Calculated properties

## zinc-blende GaAs, Si atom occupying a Ga lattice site, T<sub>d</sub> configuration in charge state +1
PBEsol at r2SCAN's lattice results
average Si–As bond length (4 bonds of the defect Si, 64-site supercell, single k-point): 2.402 Å